| Compound | Symmetry | System | Theory | Remark | Result | measured |
|---|---|---|---|---|---|---|
| InSbO3 | R3m | external pressure of 1.5 GPa | r2SCAN+rVV10 | - | cell volume per atom 15.2 Å^3/atom | - |
| Cd2MgSeTe2 | Cm | external pressure of 4 GPa | DD-r2SCANH | - | calculated minimum direct band gap 2.510 eV | - |
| Zn5Cd3S6Se2 | P3m1 | - | Stillinger-Weber (force field) | without LO-TO splitting | highest Γ-point phonon frequency 451 cm-1 | - |
| Nb3MoAl2C2 (niobium molybdenum aluminum carbide) | P3m1 | - | r2SCAN+SOC | - | formation energy from the elements -0.52 eV/atom | - |
| BaSrAg2Te2F2 | P4mm | - | PET-MAD-S 1.6 (machine-learned potential) | - | formation energy from the elements -2.20 eV/atom | - |
| Ca2ZnPtN | P4/mmm | - | PBEsol | - | formation energy from the elements -0.62 eV/atom | - |
| CsRbAu2F8 | Imm2 | - | PBEsol | doubtful | me* 2.70 m_0 | - |
| ZrReS4 (zirconium rhenium sulfide) | Cm | - | HSE06+D3(BJ) | without LO-TO splitting | highest Γ-point phonon frequency 418 cm-1 | - |
| PbIn2Br2I2 | C2/m | +2.4% biaxial (100) strain at constant perpendicular cell length | r²SCAN | - | strain energy Es 4.393 meV per atom; avg. in-plane stress (+ = tension) 0.700 GPa | - |
| TiRuO3 (titanium ruthenium oxide) | R-3 | - | r²SCAN | without LO-TO splitting | highest Γ-point phonon frequency 620 cm-1 | - |
| TaVB4 | P6/mmm | 1 + 1 superlattice | PBEsol | - | mean free path le of conduction electrons at 300 K 7.678 nm | - |
| Cd3Se2Te | Imm2 | - | SevenNet-0 (machine-learned potential) | - | formation energy from the elements -0.58 eV/atom | - |
| SrCuGe (strontium copper germanide) | P63/mmc | (11-20) in-plane biaxial strain of -0.8% | HSE06 | - | calculated band gap 0.00 eV | - |
| TiNb2VN4 (titanium niobium vanadium nitride) | Pmm2 | - | r²SCAN | - | crystal density 7.172 g/cm^3; ⟨dNN⟩ 2.133 angstrom; unit-cell edge length a 2.918 angstrom; length of lattice vector b 5.343 angstrom; c 5.058 angstrom; ⟨dNN⟩ (V site, 6-fold coordination) 2.115 angstrom | - |
| CaRu2As2 (calcium ruthenium arsenide) | I4/mmm | - | HSE06 | doubtful: it includes the strain energy of another functional's geometry | formation energy from the elements -0.81 eV/atom | - |
| Cd-Cu-In compound CdCu6In | P-6m2 | - | HSE06 | - | calculated band gap 0.00 eV | - |
| ordered Ge0.75Sn0.25Te | R-3m | - | r²SCAN | - | formation energy from the elements -0.06 eV/atom | - |
| tungsten dinitride | P-6m2 | (10-10) in-plane biaxial strain of -2.4% | HSE06 | - | calculated minimum direct band gap 2.107 eV | - |
| Ca-Ni-Zn-Al compound CaNi3ZnAl | P2/m | -1% uniaxial deformation along [100] | r²SCAN | - | density of states within about 0.2 eV of the Fermi energy 0.535 states/eV per atom; strain energy Es 0.662 meV per atom; applied uniaxial stress (σ > 0 for tension) -1.432 GPa | - |
| Al3InP3As | P3m1 | - | r2SCANh | - | cell volume per atom 22.2 Å^3/atom | - |
| EuIr2Ge2 (europium iridium germanide) | Fmmm | - | r²SCAN | - | density of states within about 0.4 eV of the Fermi energy 1.022 states/eV per atom; spin polarization near the Fermi level 73.59 %; maximum site-projected spin moment 6.810 μ_B | - |
| Sr2MoO5 (strontium molybdenum oxide) | C2 | external pressure of 6 GPa | HSE06 | without LO-TO splitting | highest Γ-point phonon frequency 864 cm-1 | - |
| Mo-Ti compound MoTi | Pm-3m | - | MS2 | - | density of states within about 0.2 eV of the Fermi energy 1.789 states/eV per atom; mean magnitude of the group velocity on the Fermi surface 4.053 10⁵ m/s | - |
| TiSiC2 | P-4m2 | +1.6% uniaxial strain along [100] | LDA | - | calculated band gap 0.36 eV | - |
| Sc6InYN8 | R3m | - | RS-DDH | - | calculated minimum direct band gap 1.842 eV | - |
| Cu-In compound CuIn5 | P4/mmm | in the AuIn5 lattice | HSE06 | without LO-TO splitting | highest Γ-point phonon frequency 108 cm-1 | - |
| V2MoAl | Ama2 | - | PBEsol | without LO-TO splitting | highest Γ-point phonon frequency 364 cm-1 | - |
| B2Al4P5As | P3m1 | (0001) in-plane biaxial strain of +1.5% | HSE06 | - | strain perpendicular to the (0001) plane -0.643 % | - |
| In2Ga4As5Sb | P3m1 | - | optB88-vdW | - | calculated band gap 0.00 eV | - |
| Rb2ScCl5 (rubidium scandium chloride) | P4/mmm | - | PET-OMat-S (machine-learned potential) | - | lowest ω_opt(Γ) (< 0 if imaginary) 27.63 cm-1 | - |
| stishovite (silica) | - | -3% uniaxial deformation along [100] | HSE06+BSE | - | RI at 589 nm (incl. excitons) 1.850 | unstrained SiO2 (stishovite, P42/mnm): refractive index = 1.8 (at 589 nm, mineral, anisotropic) |
| Ga2Sb | P63/mmc | +2.4% uniaxial strain along [0001], other dimensions held | r²SCAN | without LO-TO splitting | highest Γ-point phonon frequency 127 cm-1 | - |